[r²SCAN+U shifted to the HSE06 gap] triclinic Ba2MgV2Si4O14 (P1): n(0) = 1.76, clamped-ion dielectric permittivity ε(∞) = 3.09, RI at 589 nm = 1.83, long-wavelength Δn = 0.142, Δn at 589 nm = 0.291, E_onset (direct absorption, α = 1/μm) = 2.55 eV
[r2SCAN] rhombohedral Ba2Mg6ZnIn (R-3m): minimum magnesium–zinc bond distance d_min = 2.61 Å, minimum magnesium–indium bond distance d_min = 2.93 Å, minimum barium–magnesium bond distance d_min = 3.84 Å
[r²SCAN+rVV10] monoclinic C12H12CuN2O6S (C2/c): C11 = 53.5 GPa, C12 = 7.6 GPa, C13 = 6.9 GPa, C22 = 78.7 GPa, C23 = 10.9 GPa, C33 = 33.3 GPa
[r2SCAN] monoclinic K2TcO4 (C2/m): spacing between the uppermost valence band and the next one of like spin = 0.02 eV
[r²SCAN+U] orthorhombic CaCoTe2O8 (Cmmm): energy above the hull (EAH) = 109 meV per atom, crystallographic density Dx = 5.44 g/cm^3, ΔEf with SOC = -1.539 eV per atom
[r²SCAN+rVV10] hexagonal Cs6K3AlSb4 (P63/mmc): bulk-to-shear modulus ratio = 1.77, longitudinal wave velocity = 2.64 km/s, shear wave velocity = 1.50 km/s, average acoustic velocity = 1.67 km/s, characteristic Debye temperature Θ = 142 K, theoretical minimum κL = 0.26 W m-1 K-1
[r2SCAN] MnPd8Sn2 (Immm): Vzz at the Mn nucleus = -0.48 ×10²¹ V/m², EFG asymmetry parameter η at the Mn site = 0.90, modulus of the manganese nuclear quadrupole coupling e²Qq/h = 3.81 MHz, highest Mn NQR frequency = 1.02 MHz, Vzz at the Sn nucleus = -2.64 ×10²¹ V/m², EFG asymmetry parameter η at the Sn site = 0.82
[HSE06] PuZn3As3 (R-3): computed bandgap energy = 0.92 eV